Computed values

1. bare Pt(111), full inhibitor layer of trimethoxy(propyl)silane (bound by Si(nPr)(OMe)3 → SiC6H15O3* + ½ H2), 1.67 nm² cell, 1.8 molecules per nm²: r2SCAN+rVV10 mean length of the C-Pt bonds to the surface 2.09 Å, mean Bader charge of a molecule's largest adsorbed fragment -0.05 e, change in the cell's dipole moment from the uninhibited surface (positive if its positive end points outward) 1.95 e Å